DFT results

| Compound | Space group | System | Functional | Remark | Result |
|---|---|---|---|---|---|
| H interstitial in an amorphous In-Ga mixed oxide (In:Ga = 1:5 by moles of metal) | - | Fermi level at the conduction band edge, relative to ½H<sub>2</sub> | DFT-r2SCAN | a learned potential made the glass; not checked against measurements | site-to-site standard deviation of the formation energy in charge state +1 0.28 eV; intersite standard deviation of the energy of formation at charge -1 (hydride centres only at charge -1) 0.26 eV |
| reaction Ti(N(CH3)2)2Cl2(g) + 3 SiH3N(CH3)2(g) → TiSi2(s) + 5 CH3NCH2(g) + SiCl2(g) + 7 H2(g) | - | - | CCSD(T) with measured sublimation enthalpies and rev-vdW-DF2's formation energy of the solid | - | ΔH_298K for the reaction 7.45 eV |
| Si (silicon) | No. 227 | ordered substitutional alloy with Ge occupying 1/32 of the Si sites, neutral Si<sub>31</sub>Ge supercell, space group I-43m | DFT-r2SCAN | - | mean lattice parameter ⟨a⟩ (host-cell basis) 5.446 angstrom; volume change per Ge atom relative to the pure host 2.2 Å3 |
| bare Ru(0001) | - | reaction [I]* + HfCl4 → Cl* + [I]HfCl3 at a full inhibitor layer of iodoethane (bound by EtI → C2H4* + I* + ½ H2; 2.5 per nm²), 1.57 nm² cell | r²SCAN+rVV10 | not checked against measurements | reaction energy from the separated reactants to the separated products 1.44 eV |
| intermediate in the aqueous cleavage of the Si-Ge bond of SiHF2-GeH3 (a cluster model of SiGe) by water | - | 3 further explicit waters, in pure water, associative path; at this point: adduct | B3LYP-D4/C-PCM | - | internuclear distance of the scissile Si–Ge bond to the leaving group 2.400 angstrom; internuclear separation R(Si–O) of the new bond 1.713 angstrom; entering group–reaction centre–leaving group bond angle 117 degrees |
| free pair of neutral calcium and indium atoms | - | most stable electronic state found within the spin-unrestricted approach | scalar-relativistic CCSD(T) | unlike r2SCAN's | N↑ − N↓ at 1.1 Å separation 1; N↑ − N↓ at 1.2 Å separation 1; N↑ − N↓ at 1.4 Å separation 3; N↑ − N↓ at 2.6 Å separation 1 |
| F_O in amorphous In-Ga oxide (In:Ga = 3:1) | - | defect charge +1, fluoride anion with In–F bonds of 2.21 Å and 2.27 Å | DFT-r2SCAN | a learned potential made the glass | highest harmonic LVM wavenumber of the defect in a rigid host 323 cm-1; net charge on that F (Bader partitioning) -0.81 e |
| InGaZnO<sub>4</sub> (amorphous, quench rate = 3 K/ps) | - | In atom (neighbours O at 2.02, 2.03, 2.14, 2.26 and 2.61 Å; nearest metal Ga at 3.16 Å; 4.32 Å from the defect) at an O vacancy (charge +1; the missing O was bonded to 3 Ga; nearest metals Ga at 1.8 Å, Ga at 2.0 Å, Ga at 2.4 Å, Ga at 2.8 Å and Zn at 3.4 Å) | HSE06 on r²SCAN geometries | not checked against measurements; a learned potential made the glass; this method's Ga and In couplings were 30 to 70% too small in two measured radicals; the isotropic part lacks core polarization; this form is never the stable one in HSE06 | a<sub>iso</sub>(¹¹⁵In) -24.0 MHz; principal ¹¹⁵In hyperfine coupling constant of least magnitude -22.8 MHz; principal value of A(¹¹⁵In) with the second-largest magnitude -24.0 MHz; ¹¹⁵In HFCC (largest-magnitude principal component) -25.1 MHz |
| SiCl adsorbed on Si-terminated t-WSi<sub>2</sub>(112) | - | - | rev-vdW-DF2 | this method missed its lab check | ΔE<sub>form</sub> with SiH<sub>4</sub>, HCl and H<sub>2</sub> gases as the energy reference -1.12 eV |
| an isolated pair of neutral Ca and Cr atoms | - | lowest electronic state found | scalar-relativistic r²SCAN | - | energy of the HOMO with the atoms 0.2 Å apart -7.76 eV; energy of the HOMO with the atoms 0.25 Å apart -6.72 eV; energy of the HOMO with the atoms 0.3 Å apart -5.85 eV; energy of the HOMO with the atoms 0.35 Å apart -4.17 eV; energy of the HOMO with the atoms 0.4 Å apart -4.02 eV; energy of the HOMO with the atoms 0.45 Å apart -4.01 eV |
| zincblende aluminum arsenide | - | germanium substitutional on arsenic (Ge<sub>As</sub>), 1×10²⁰ cm⁻³ of defects in the -1 charge state, neglecting phonon-carrier scattering | PBEsol (partly with r²SCAN force constants) + T-matrix and Boltzmann transport | the same calculation in r2SCAN missed its lab check on dopants that give free carriers; the defect's scattering is probably a little low; the change in the bonds probably reaches beyond the atoms calculated | mean phonon-defect scattering rate τ⁻¹ at 0.5 THz from the force-constant perturbation V<sub>K</sub> alone 0.0027 ns⁻¹; mean phonon-defect scattering rate τ⁻¹ at 1 THz from the force-constant perturbation V<sub>K</sub> alone 0.049 ns⁻¹; mean phonon-defect scattering rate τ⁻¹ at 1.5 THz from the force-constant perturbation V<sub>K</sub> alone 0.31 ns⁻¹; mean phonon-defect scattering rate τ⁻¹ at 2 THz from the force-constant perturbation V<sub>K</sub> alone 4.4 ns⁻¹; mean phonon-defect scattering rate τ⁻¹ at 3 THz from the force-constant perturbation V<sub>K</sub> alone 23 ns⁻¹; mean phonon-defect scattering rate τ⁻¹ at 4 THz from the force-constant perturbation V<sub>K</sub> alone 20 ns⁻¹ |
| free pair of neutral technetium and thallium atoms | - | lowest state found, referenced to the free atoms | scalar-relativistic Hartree-Fock | not checked against measurements; lacks spin-orbit coupling, which matters here | pair potential V(r) at r = 1.8 Å 13.18 eV; pair potential V(r) at r = 2 Å 5.996 eV; pair potential V(r) at r = 2.2 Å 2.751 eV; pair potential V(r) at r = 2.4 Å 1.294 eV |
| reaction Ir(acac)(CO)2* → Ir(CO)2* + acac* on Si-terminated IrSi(011) (axes b < a < c) | - | acac: acetylacetonate | harmonic transition-state theory on optB88-vdW//rev-vdW-DF2 | the same calculation in rev-vdW-DF2 missed its lab check on barriers | 200 °C forward rate constant, log10(k/s⁻¹) 13.0; 300 °C forward rate constant, log10(k/s⁻¹) 13.1; 400 °C forward rate constant, log10(k/s⁻¹) 13.1; log10 of the backward rate constant in site⁻¹ s⁻¹ at 300 °C and unit coverages 3.5; log10 of the reaction probability per gas-surface collision at 300 °C 0.0 |
| layered hexagonal AlN constrained to remain unbuckled with In/(total cations) = 16.7% and the dopants filling entire cation rows along the c direction | - | Al<sub>40</sub>In<sub>8</sub>N<sub>48</sub> supercell, cell shape and volume relaxed to zero stress | DFT-PBEsol | not checked against measurements | energy above the wurtzite phase 294.6 meV per formula unit |
| non-polar orthorhombic (Pbcn) HfO2 with Si on 6.25% of the cation sites, with the dopants filling adjacent cation planes in turn, normal to the polar phase's c axis | - | Hf<sub>30</sub>Si<sub>2</sub>O<sub>64</sub> supercell, cell shape and volume relaxed to zero stress | r²SCAN+rVV10 | - | ECN of Si 5.2; average bond length of Si 1.788 angstrom; ECN of Hf 5.8; average bond length of Hf 2.078 angstrom; ECN of O 2.8; average bond length of O 2.045 angstrom |
| zinc blende AlN with La on 4.17% of the cation sites | - | stress-free, one quasi-random Al46La2N48 cell | DFT (LDA) | not checked against measurements | a-axis length 4.389 angstrom |
| monoclinic HfO<sub>2</sub>, space group P21/c, with Sc on 12.5% and Ta on 12.5% of cation sites | - | relaxed lattice parameters and positions (zero stress), one Hf<sub>24</sub>Sc<sub>4</sub>Ta<sub>4</sub>O<sub>64</sub> SQS, no configurational averaging | DFT-PBEsol | - | mean static relative permittivity at constant strain 19.3; smallest principal value of ε<sub>r</sub>^S (static) 15.7; intermediate principal static dielectric constant (strain-clamped) 19.9; maximum principal static dielectric constant, strain-clamped 22.2 |
| the first transition state in the aqueous cleavage of the Si-N bond of Si(NHSiH3)2(NH2)-NH2 (a cluster model of silicon nitride) by water | - | 3 further explicit waters, in pure water, associative path; at this point: Si-O forms | ωB97M-V/SMD//B3LYP-D4 | - | Wiberg bond order (WBO) of the silicon–nitrogen bond to the leaving group 0.55; net atomic charge of the silicon centre from intrinsic atomic orbitals 1.74 e; intrinsic atomic orbital (IAO) charge of the departing nitrogen -0.79 e; Wiberg bond index of the forming Si–O bond 0.14 |
| amorphous mixed oxide of indium, gallium and zinc in the atomic proportions 3:1:1 | - | In atom (bonded to 5 O; 2.64 Å from the defect) at interstitial H (charge +1; as a hydroxyl; nearest metals Zn at 2.4 Å, Zn at 2.4 Å, In at 2.6 Å, Zn at 2.8 Å and Zn at 2.9 Å) | HSE06 on r²SCAN geometries | such values missed their lab check, which had only other elements; a learned potential made the glass | quadrupole coupling constant C_Q of ¹¹⁵In -159 MHz |
| pristine Pt(111) | - | tricarbonyl(trimethylenemethane)ruthenium adsorbed on a full inhibitor layer of aniline (bound by aniline → aniline*; 1.8 per nm²), less one molecule per cell,, 1.67 nm² supercell | transition-state theory on r²SCAN+rVV10 | not checked against measurements; with estimated vibrations | E<sub>a</sub>(molecular desorption, 250 °C) in the Arrhenius rate law 3.96 eV; log10 of the prefactor of molecular desorption in s⁻¹ at 250 °C 18.9; log10(k<sub>des</sub>/s⁻¹) for molecular desorption at 150 °C -28.3; log10(k<sub>des</sub>/s⁻¹) for molecular desorption at 250 °C -19.3; log10(k<sub>des</sub>/s⁻¹) for molecular desorption at 350 °C -13.1 |
| H_i near the a-HfO<sub>2</sub>/a-In<sub>3</sub>GaZn<sub>2</sub>O<sub>8</sub> interface | - | depth of 6.2 Å in amorphous HfO<sub>2</sub> from interface 2, 1 O neighbor(s) in charge state +1, 3 Hf neighbor(s) in charge state -1 | TASK | one site in one model; a metastable level in HSE06; the H stays a proton, with its electrons on the stack's own atoms; a charge may be bound only by the small cell; the same calculation in HSE06 missed its lab check | E<sub>t</sub> − E<sub>v</sub> (0/-1), a-In<sub>3</sub>GaZn<sub>2</sub>O<sub>8</sub> 1.05 eV |
| β-Si3N4(0001) with 6.0 NH2 and 6.0 NH per nm² | - | Al atom (in C2H11AlHfN3; bonded to 2 N and 2 C) of the adsorbed product of the step Hf-N-H* + AlMe3 → Hf-N-AlMe2* + CH4 (earlier: HfCl4 binds at N-H and loses Cl as HCl, then NH3 replaces the grafted group's Cl with NH2, releasing HCl (three times)), coverage 0.67 per nm² | r²SCAN ΔSCF on r²SCAN+rVV10 geometries | its lab check passed, but had no case like this; its calibration, in a metal, may not carry over; the product may have lower forms | Al 2p3/2 core-electron binding energy (CEBE) from the adsorbate-free substrate's vacuum level on a scale anchored to one measured line 75.84 eV |
| NF<sub>3</sub> adsorbed on hydroxylated hexagonal La<sub>2</sub>O<sub>3</sub>(0001) with 10.0 OH per nm² | - | coverage 0.83 per nm², reacted: split into NF2 (unbound) and F (on La), 1 F-N bond opened | rev-vdW-DF2//r²SCAN+rVV10 | not checked against measurements; one of several forms of this termination; the surface is metastable, as it has a lower form; other products may be lower | adsorption energy of the reacted state relative to the gas-phase molecule (negative if exothermic) -0.46 eV |
| Gd,Sc-codoped polar orthorhombic (Pca2_1) ZrO<sub>2</sub> with Gd on 3.12% and Sc on 3.12% of the cation sites and compensating vacancies on 1.56% of the O sites | - | relaxed lattice parameters and positions (zero stress), one Zr<sub>30</sub>GdScO<sub>63</sub> SQS, no configurational averaging | DFT-r2SCAN | not checked against measurements | average high-frequency dielectric constant ε<sub>∞</sub> 4.97 |
| wurtzite BeO | P63mc | vacancy on Be's site, charge -2, no free-carrier scattering, 1e20 defects/cm³ | r²SCAN + T-matrix and Boltzmann transport | this method missed its lab check on dopants that give free carriers; the defect's scattering is probably a little low; a lower structure may have been missed; this charge state may not be the stable one | κ<sub>L</sub> (⊥ c, 300 K) 178 W m⁻¹ K⁻¹; c-axis lattice thermal conductivity κ<sub>L</sub> at 300 K 178 W m⁻¹ K⁻¹ |
| the reaction RhCl(PF3)2* + Zn* → Rh(PF3)2* + ZnCl* on Rh(111) | - | - | harmonic transition-state theory on RPBE//rev-vdW-DF2 | the saddle is only one stage's, and another may be higher; DFT didn't follow the whole path | log10 of the forward rate constant in s⁻¹ at 200 °C, per site at unit coverages 13.0; log10 of the forward rate constant in s⁻¹ at 300 °C, per site at unit coverages 13.1; log10 of the forward rate constant in s⁻¹ at 400 °C, per site at unit coverages 13.1; log10 of the backward rate constant in site⁻¹ s⁻¹ at 300 °C and unit coverages 6.9 |
| gaseous SnCl2 | - | name: tin dichloride | binary-encounter-Bethe (BEB) theory on Hartree-Fock orbitals with an ωB97M-V threshold | not checked against measurements | 12 eV total electron ionisation (EI) cross-section 0.327 Å²; 15 eV total electron ionisation (EI) cross-section 1.86 Å²; 20 eV total electron ionisation (EI) cross-section 4.59 Å²; 30 eV total electron ionisation (EI) cross-section 7.83 Å²; 50 eV total electron ionisation (EI) cross-section 10.1 Å²; 70 eV total electron ionisation (EI) cross-section 10.2 Å² |
| gaseous CoClBr2 | - | name: dibromochlorocobalt | binary-encounter-Bethe (BEB) theory on Hartree-Fock orbitals with an ωB97M-V threshold | not checked against measurements; Hartree-Fock's electronic state may differ from DFT's | 100 eV total electron ionisation (EI) cross-section 12.2 Å²; 200 eV total electron ionisation (EI) cross-section 9.61 Å²; 500 eV total electron ionisation (EI) cross-section 5.67 Å²; 1000 eV total electron ionisation (EI) cross-section 3.46 Å² |
| SiO2 on the polar faces of GaN | - | Si atom (bonded to 3 O at 1.56 to 1.63 Å and 1 N at 1.78 Å; 4.2 Å from the defect's centre; 1.0 Å into the amorphous SiO2 from the interface at the N face (000-1) of GaN) at interstitial H (charge -1; 3.7 Å into the amorphous SiO2 from the interface at the N face (000-1) of GaN) in a stack | r²SCAN ΔSCF on HSE06 geometries | atoms' shifts narrowly missed their lab check; one small model of the interface; the frozen core made Si's shifts 12% too large in test molecules | ΔE<sub>B</sub>(Si 2p) referenced to the average line position inside the a-SiO<sub>2</sub> layer without the defect -1.31 eV |
| Ta(NtBu)(NEt2)3 adsorbed on bare Ir(111) | - | molecularly adsorbed at 0.63 per nm² | r²SCAN+rVV10 | - | shortest Ta_ads–Ir_surf bond distance 2.54 angstrom; shortest N_ads–Ir_surf bond distance 2.17 angstrom; largest change in Ta-N bond length on adsorption 0.326 angstrom; largest change in C-N bond length on adsorption 0.067 angstrom; largest change in C-H bond length on adsorption 0.018 angstrom |
| Pd_Si in the topmost plane of tetragonal MoSi<sub>2</sub>(112) (Si termination) | - | - | rev-vdW-DF2 | this method missed its lab check on pure metals; metastable, as the impurity lies lower away from the site | Pd_Si defect formation energy with chemical potentials from solid Pd and solid Si 0.35 eV; segregation energy relative to the equivalent site 4.4 Å below the surface (negative if this site is favored) -1.81 eV |
| aqueous half-reaction [MoO3F2(H2O)]²⁻ + H⁺ + e⁻ ⇌ [MoOF2(OH)3]²⁻ | - | - | r²SCAN-D4/SMD//B3LYP-D4 with no outer waters | the same calculation in ωB97M-V/SMD missed its lab check; the method's mean absolute error on like measurements is 0.26 V | E° vs SHE -0.38 V |